Compound	Space group	Case	Method	Remark	Result	experiment
trigonal Mo2Ti2S7Te	P3m1	neutral sulfur vacancy (site 4 of 7), 36-atom simulation cell	rVV10	-	mean density of states in a window of roughly ±0.4 eV centred on EF 0.470 states/eV per atom; degree of spin polarisation around EF 11.79 %; maximum spin magnetic moment on a single atom 0.436 μB	-
K2NiF4-type Ca2SiO4	-	tungsten atom occupying a calcium lattice site, 1 out of 10	DD-r2SCANH	-	calculated largest gap near EF 2.782 eV; M_tot per cell 2 μB; maximum spin magnetic moment on a single atom 1.542 μB	-
rhombohedral KNCO(11-20)	R3m	10.4 Å slab	GGA-PBEsol	-	ionization potential (IP) 5.56 eV	-
Gd2Ti2O7	Fd-3m	La substituting for Gd, 1 in 8	HSE	-	calculated largest gap near EF 4.504 eV; calculated electronic gap between occupied and empty levels 4.504 eV; M_tot per cell 49 μB; maximum spin magnetic moment on a single atom 6.908 μB	undoped Gd2Ti2O7 (cubic pyrochlore, Fd-3m): band gap 3.5 eV
TaNb4Si3	I4/mcm	(101) surface, 9.0 Å film	GGA-PBEsol	-	vacuum work function 4.03 eV	-
monoclinic Au4Pd5Mg4	C2/m	-	PET-OMAD-S (machine-learned potential)	-	Hill shear modulus 44.14 GPa; VRH Young's modulus 118.6 GPa; νH 0.343	-
NiSi	Pmmn	(100) surface, 8.8 Å film	r2SCAN+rVV10	-	mean density of states in a window of roughly ±0.2 eV centred on EF 0.375 states/eV per atom	-
monoclinic IrSr2BaO6	C2/m	-	HSE	-	magnetic moment 0.30 μ_B/atom	-
trigonal CdAt2	P-3m1	2D form, 2L	HSE06+D3	-	cleaving energy 0.16 J/m2	-
B35 FeGe(10-11)	-	7.7 Å slab	HSE	doubtful: it includes the strain energy of another functional's geometry	specific surface energy 1.80 J/m2	-
monoclinic Ag3CsSe2	C2/m	zinc atom occupying a silver lattice site (next to 6 Ag and 3 Se), 1 out of 18	r²SCAN	-	unit cell dimension a 16.67 angstrom; unit-cell edge length b 4.407 angstrom; length of lattice vector c 9.331 angstrom; mean dopant–neighbour distance over the 9 closest atoms 2.973 angstrom; ΔV_atom/V_atom 0.265 %	-
PdCu3N	Pm-3m	As substituting for N, 1 in 7	GGA-PBEsol	-	substitution energy 1.23 eV	-
Rh2Ta	-	(001)-cut slab, thickness: approx. 12 Å	r²SCAN	-	mean density of states in a window of roughly ±0.2 eV centred on EF 0.516 states/eV per atom	-
MgZnS2	I-42d	(110) surface, 5.9 Å film	r²SCAN	-	mean nearest-neighbour distance 2.300 angstrom; z_max − z_min of the slab's atomic positions 4.184 angstrom; smallest interatomic separation 2.237 angstrom	-
monoclinic SnZnY2(010)	P2_1/m	6.3 Å slab	BEEF-vdW	-	vacuum work function 3.65 eV	-
monoclinic SnSr5Se6(010)	C2/m	6.5 Å slab	HSE	-	ionization potential (IP) 3.54 eV	-
monoclinic Zn3Cd2STe4	Cm	neutral sulfur vacancy, 40-atom cell, chemical potentials of the pure elements	PBEsol+D3	doubtful: it includes the strain energy of another functional's geometry	ΔEf 3.09 eV	-
orthorhombic GaAuZr(001)	Pnma	11.8 Å slab	WC	-	mean density of states in a window of roughly ±0.2 eV centred on EF 0.859 states/eV per atom	-
Ca3Sr4	-	(110)-cut slab, thickness ≈ 10 Å, indexed as {110} in the underlying cubic cell, Ba substituted for the outermost Ca	vdW-DF-cx	-	vacuum work function 0.91 eV	-
tetragonal AlNb2Ta(110)	P4/mmm	11.9 Å slab	GGA-PBEsol	-	vacuum work function 4.82 eV	-
TiMoAl2	Imm2	(010) surface, 12.6 Å film	r2SCAN+SOC	-	vacuum work function 4.32 eV	-
ScPt2In	P4/mmm	(110) surface, 12.1 Å film	SCAN+rVV10	doubtful: it includes the strain energy of another functional's geometry	specific surface energy 1.18 J/m2	-
Ti2CGe	R-3m	neutral Ge-on-Ti antisite, 28-atom cell	LDA	-	mean density of states in a window of roughly ±0.4 eV centred on EF 0.472 states/eV per atom	-
hexagonal AlMgCa(10-10)	P-62m	6.8 Å slab	HSE	-	vacuum work function 2.88 eV	-